Computed values

compound	symmetry	case	method	remark	result
Pb2CaMoO6 (lead calcium molybdenum oxide)	C2/m	-	N12	without LO-TO splitting	maximum zone-center phonon frequency (no LO-TO splitting) 755 1/cm
Li5CuO4 (lithium copper oxide)	C2/m	(100) biaxial strain, ε = -1.5%	DFT-r2SCAN	-	volume 9.2 Å³ per atom
LaAlGe2 (lanthanum aluminum germanide)	P-3m1	-	DFT-PBEsol	-	electronic DOS in a window of about ±0.2 eV centered on the Fermi energy 0.377 states/eV per atom; Hill-averaged shear modulus GH 27.94 GPa; VRH Young's modulus 74.31 GPa; elastic stiffness c11 102.8 GPa; elastic stiffness c12 66.64 GPa; elastic stiffness c13 49.83 GPa
Cd3Zn3S2Te4	P3m1	+3.38% shear strain between [1-100] and [0001]	PET-OMAD-S (machine-learned potential)	without LO-TO splitting	maximum zone-center phonon frequency (no LO-TO splitting) 301 1/cm